Q: What does WC give for the (100) facet of tetragonal TiAgAl<sub>2</sub> intermetallic [I-4m2, No. 119] (t<sub>film</sub> = 9.7 Å)?
A: The work function is 4.18 eV.

Task: estimate the GGA-PBEsol result for Ga substituting for In in Y4Ru3In [P4/mmm] (1 in 4).
Answer: density of states within about 0.4 eV of the Fermi level 0.561 states/eV per atom

Q: What does r²SCAN give for cubic BaSrNiMoO<sub>6</sub> [F-43m, No. 216]?
A: The calculated widest gap near the Fermi level is 1.824 eV and the calculated gap between filled and empty levels is 1.824 eV.

Q: What does HSE give for a free-standing 2D crystal of WMoS<sub>3</sub>Se (remark: doubtful)?
A: The electron affinity is 3.69 eV.

Q: What does r2SCAN+SOC give for the (11-20) facet of rhombohedral indium bismuth telluride (InBiTe<sub>2</sub>) [R3m, No. 160] (t<sub>film</sub> = 8.8 Å)?
A: The electron affinity is 4.07 eV.

Q: What does HSE give for monoclinic In<sub>4</sub>Al<sub>3</sub>GaN<sub>2</sub>As<sub>6</sub> [Cm, No. 8]?
A: The density of states within about 0.4 eV of the Fermi level is 0.031 states/eV per atom.

Q: What does HSE give for LiNbO3-type ZnGeO3 [R3c]?
A: The calculated widest gap near the Fermi level is 3.684 eV and the calculated gap between filled and empty levels is 3.684 eV.

Q: What does HSEsol give for the (110) surface of YCuSi3 [P2/m] (8.4 Å film)?
A: The work function is 4.04 eV.

Task: estimate the r²SCAN result for Ag6ZnGa [P4/mmm].
Answer: lattice constant a 4.106 Å and lattice constant c 7.923 Å

Task: estimate the HSE result for the (001) facet of orthorhombic thallium tantalum selenide (TlTaSe<sub>3</sub>) [Pnma, No. 62] (t<sub>film</sub> = 7.4 Å).
Answer: electron affinity 4.51 eV

Q: What does DD-r2SCANH give for a N<sub>S</sub> center (next to 1 Cd and 3 Mg) in monoclinic Mg<sub>2</sub>Cd<sub>3</sub>S<sub>3</sub>Se<sub>2</sub> [Cm, No. 8] (substitution level 1/9)?
A: The calculated gap between filled and empty levels is 0.000 eV.

Q: What does DFT-LDA give for a Zr<sub>Sr</sub> center in cubic SrPd<sub>4</sub>Ag intermetallic [F-43m, No. 216] (substitution level 1/4)?
A: The density of states within about 0.4 eV of the Fermi level is 0.655 states/eV per atom.